DFT results

| Compound | Symmetry | System | Functional | Remark | Result |
|---|---|---|---|---|---|
| C20H15FN2O2 | P-1 | - | r2SCAN+rVV10 | - | Bader volume averaged over C sites 9.8 Å³; Bader volume averaged over H sites 6.7 Å³; Bader volume averaged over O sites 13.6 Å³; Bader volume averaged over N sites 14.8 Å³; Bader volume averaged over F sites 14.8 Å³ |
| MoNdBa2O6 | #12 | - | r2SCAN+U | 4f levels left out | distance to the convex hull 5 meV/atom; theoretical density 6.48 g/cm3; μ_net without 4f moments 0.00 μB per formula unit |
| Rh7V3 | #12 | - | DFT (r2SCAN) | - | Bader partial charge averaged over V sites 1.25 e; Bader partial charge averaged over Rh sites -0.53 e |
| SnS | #63 | - | r2SCAN+rVV10 shifted to the HSE06 gap | - | theoretical blueshift of the absorption onset from the bandgap 0.83 eV; direct absorption edge (α = 10 μm⁻¹) 2.77 eV; direct optical absorption coefficient α at λ = 589 nm 0.77 per μm; maximum theoretical PV efficiency for a 0.5-micrometer-thick absorber (direct absorption only) 11.1 % |
| RbEuS2O8 | #15 | Mössbauer hyperfine parameters of 151Eu | DFT (r2SCAN) | - | europium isomer shift referenced to EuF3 0.1 mm/s |
| Sc6SbAs2S3 | #12 | - | DFT (r2SCAN) | - | intensity reflection coefficient at 450 nm 35 %; intensity reflection coefficient at 550 nm 31 %; intensity reflection coefficient at 633 nm 31 %; intensity reflection coefficient at 650 nm 30 % |
| Ca2La | Cmcm | - | DFT (r2SCAN) | - | Drude plasma energy ħΩ_p 2.10 eV; rms band velocity at the Fermi level 3.02 ×10⁵ m/s; resistivity–mean free path product (ρλ) 36.0 ×10⁻¹⁶ Ω m²; lowest free-carrier plasma energy 1.46 eV; maximum Drude plasma frequency 2.55 eV; ρλ along the most favorable axis 25.2 ×10⁻¹⁶ Ω m² |
| SiOF2 | Pbcm | - | r2SCAN+rVV10 | elastically unstable | theoretical density 2.63 g/cm3 |
| Ag2Mg3Sr2 | #12 | - | DFT (r2SCAN) | - | Fermi-level DOS projected onto Sr 4d orbitals (per eV per Sr atom) 0.71; Fermi-level DOS projected onto Ag 4d orbitals (per eV per Ag atom) 0.025 |
| MnMo2B2 | #127 | - | DFT (r2SCAN) | - | bulk modulus B_0 277 GPa |
| Tl6TeO6 | #148 | - | DFT (r2SCAN) | - | distance to the convex hull 0.0 meV/atom; E_coh per atom 3.37 eV atom⁻¹; theoretical density 9.51 g/cm3; formation energy with SOC -0.850 eV atom⁻¹ |
| Ba2SrZn6 | P6/mmm | - | DFT (r2SCAN) | - | unscreened free-electron (Drude) plasma energy 4.46 eV; position of the lowest plasmon resonance 9.79 eV; −ε_1/ε_2 at 633 nm 1.3; total solar absorptance of an opaque surface 31 %; visible light transmittance of a 10 nm film 49 %; width of the energy range where the principal components of Re ε differ in sign 0.00 eV |